DFT results

gas-phase oxidative addition Ru(cymene) + CH4 → RuH(cymene)(CH3), cymene: p-cymene; ωB97X-D3(BJ); q(Ru) (Hirshfeld, product): 0.32 e